First-principles data

compound & space group & method & remark & result \\
\hline
LiCr$_{2}$F$_{6}$ & No. 131 & r2SCAN+U & the magnetic order is undecided & largest site-resolved magnetic moment 2.82 Bohr magnetons; volume magnetization μ$_{0M}$ 0.00 T \\
ZrCrB$_{8}$ & No. 47 & r²SCAN & - & largest site-resolved magnetic moment 0.88 Bohr magnetons; volume magnetization μ$_{0M}$ 0.00 T; magnitude of the spin polarisation P at the Fermi energy 0.0 %; lowest energy among non-FM spin configurations, referenced to FM -36 meV per magnetic atom \\